Calculated properties

PET-OMat-S (machine-learned potential) gives W3Ta2CN4 (#187) (-1% biaxial strain in the (11-20) plane) an elastic strain energy of 4.472 meV/atom and an avg. in-plane stress (+ = tension) of -6.756 GPa.

PET-OMAD-S (machine-learned potential) predicts that RuO2 (P42/mnm) (-1.2% biaxial strain in the (001) plane) has an elastic strain energy of 3.853 meV/atom and an avg. in-plane stress (+ = tension) of -5.142 GPa.

rigid-ion Morse (force field) gives GeSi3O8 (#12) (+2% biaxial strain in the (100) plane) an elastic strain energy of 12.32 meV/atom and an avg. in-plane stress (+ = tension) of 11.20 GPa.

PET-OMat-S (machine-learned potential) gives Ni2CoIrSi4 (#6) (+2.4% biaxial strain in the (001) plane, other dimensions held) an elastic strain energy of 17.95 meV/atom and an avg. in-plane stress (+ = tension) of 8.894 GPa.

MACE-MPA-0+D3(BJ) (machine-learned potential) predicts that α-quartz beryllium fluoride (#152) (+2.25% shear strain between [11-20] and [0001]) has an elastic strain energy of 0.618 meV/atom and a shearing stress (τ) of 0.746 GPa.

PET-OMAD-S (machine-learned potential) gives ZnCdSSe (#156) (-1% biaxial strain in the (0001) plane) an elastic strain energy of 1.427 meV/atom and an avg. in-plane stress (+ = tension) of -0.995 GPa.

MACE-MPA-0 (machine-learned potential) predicts that full-Heusler Co2FeSi (+1% biaxial strain in the (001) plane, other dimensions held) has an elastic strain energy of 3.236 meV/atom and an avg. in-plane stress (+ = tension) of 4.577 GPa.

DFT (PBE) gives hafnium carbide (HfC) (#186) (-1.5% biaxial strain in the (0001) plane) an elastic strain energy of 3.320 meV/atom and an avg. in-plane stress (+ = tension) of -2.345 GPa.